Calculated properties

SbP3S6 [Pmc21] / PET-OMAD-S (machine-learned potential) (remark: doubtful: it includes the strain energy of another functional's geometry) / Sb2S3–P2S3 mixing energy (Pnma endmembers as reference): 29.13 meV atom⁻¹
Mo2Sn2S7Te [Cm], selenium substitutional on sulfur (site 4 of 5), on 1 of 28 sublattice sites / r2SCAN+SOC (remark: doubtful: it includes the strain energy of another functional's geometry) / substitution energy: 0.29 eV
Al2Ag5CuNi2 [Pm] / MS-B86bl / density of states within about 0.4 eV of the Fermi energy: 0.583 states/eV per atom / spin polarization near the Fermi level: -27.47 % / maximum atom-resolved spin moment: 0.497 μB
La2Ca3 (11-20) surface [R-3m], 7.5 Å thick film / HSE (remark: doubtful: it includes the strain energy of another functional's geometry) / specific surface energy: 0.66 J m⁻²
Cu2Ni3Co, slab cut parallel to the (0001) plane, thickness of about 12 Å, with substitution of the outermost Ni by Pt / GGA-PBEsol / workfunction: 5.58 eV
FeMnS3 [P21/m] / MACE-MPA-0 (machine-learned potential) / cell volume per atom: 15.6 Å³ per atom
Rb2TeO4 [I4/mmm], neutral hydrogen interstitial, 35-site supercell, all Δμ = 0 relative to the elemental phases / MACE-MPA-0 (machine-learned potential) / formation energy: -0.69 eV
MnPtCu2 [P4/mmm], Zn substituting for Pt, 1 in 8 / r²SCAN / density of states within about 0.4 eV of the Fermi energy: 0.334 states/eV per atom / spin polarization near the Fermi level: -29.84 % / total magnetic moment per cell: 36.72 μB / maximum atom-resolved spin moment: 4.161 μB
CrGe [P6/mmm] / r2SCAN+SOC / calculated band-gap energy: 0.00 eV
Ni3Si4 [C2/m] / GGA-PBEsol / formation energy: -0.49 eV atom⁻¹
PtCoSi [P4/nmm] / HSE12 / density of states within about 0.4 eV of the Fermi energy: 0.329 states/eV per atom
ZnCuPtTa [F-43m], nickel substitutional on platinum, on 1 of 8 sublattice sites / HISS / density of states within about 0.4 eV of the Fermi energy: 0.245 states/eV per atom
In2Ca2S5 [P-3m1] / PET-OMAD-S+D3(BJ) (machine-learned potential) (remark: without LO-TO splitting) / highest-frequency Γ mode without LO–TO splitting: 417 cm-1
CuRh5Y6 (010) surface [Cmmm], 14.3 Å thick film / N12 / density of states within about 0.2 eV of the Fermi energy: 0.641 states/eV per atom
InAu2BSe4 [I-4] / r²SCAN / density of states within about 0.4 eV of the Fermi energy: 0.160 states/eV per atom
Sn4Rh3 (11-20) surface [R-3m], 10.2 Å thick film / PET-OMAD-S (machine-learned potential) / specific surface energy: 1.20 J m⁻²